Simulation summary

Calculations on H interstitial near the Si2N2O–Si(001) interface (0.5 Å inside the Si at interface 1, bonds to 1 Si in the +1 charge state and to 1 Si in the -1 charge state, Fermi level at Si VBM, against molecular H2) with HISS (remark: one site in one model; not checked against measurements) yield a formation energy, charge state 0 of 0.88 eV.
With optB88-vdW//rev-vdW-DF2, we obtain for CHOH on Ru(0001) with 2.9 preadsorbed PF3 per nm² (lateral cell area: 1.02 nm²) (remark: the same calculation in rev-vdW-DF2 missed its lab check on clean surfaces; an adsorbed state may be short-lived) an E_form (ref. CH4(g), H2O(g), H2(g)) of 1.11 eV.
With optB88-vdW//rev-vdW-DF2, we obtain for CH2CHCH2 on Ir(211) with 7.3 preadsorbed CO per nm² (lateral cell area: 1.09 nm²) (remark: the same calculation in rev-vdW-DF2 missed its lab check on clean surfaces; the layer rearranges into a higher form than its reference, and a lower one may exist; the layer has a lower arrangement that the search missed) a formation energy referenced to gas-phase CH4 and H2 of 1.57 eV and a shift in adsorption energy vs. the clean surface (positive if weaker) of 0.74 eV.
With r²SCAN+rVV10//rev-vdW-DF2, we obtain for Zr(C2H4)Br3 adsorbed on Al-terminated D023-ZrAl3(110) (remark: the same calculation in rev-vdW-DF2 missed its lab check) a ΔE_f [Zr(s), HBr(g), CH4(g), H2(g) reference] of -5.29 eV.
With r²SCAN+rVV10//rev-vdW-DF2, we obtain for COOH on Mo(321) with 1.2 preadsorbed C6H6 per nm² (lateral cell area: 1.67 nm²) (remark: the same calculation in rev-vdW-DF2 missed its lab check on clean surfaces) an E_form (ref. H2O(g), CH4(g), H2(g)) of 0.41 eV.
Calculations on an interstitially incorporated O2 molecule in amorphous gallium-zinc oxide (Ga:Zn molar ratio of 5:1) (adjacent to a void, where the charge 0 state is a triplet O2 molecule with no metal bound to either O, Fermi energy at the conduction band edge, relative to gaseous O2) with HSE06 (relaxed in HSE06) (remark: a learned potential made the glass; not checked against measurements, and a related check on crystals missed; without dispersion; one site in one model) yield a formation energy of the defect in the 0 charge state of 1.09 eV, a formation energy of the defect in the -1 charge state of 0.16 eV and a formation energy of the defect in the -2 charge state of -0.77 eV.
Calculations on CHC adsorbed on the Al/Cu-terminated (001) surface of η2-CuAl, indexed with b < c < a with RPBE//rev-vdW-DF2 (remark: the same calculation in rev-vdW-DF2 missed its lab check) yield a formation energy referenced to gas-phase CH4 and H2 of 4.03 eV.
With RPBE//rev-vdW-DF2, we obtain for CH2CH2I on F-precovered Rh(111) (9.9 F/nm²) (lateral cell area: 1.01 nm²) (remark: the same calculation in rev-vdW-DF2 missed its lab check on clean surfaces) an E_form (ref. CH4(g), HI(g), H2(g)) of 2.12 eV.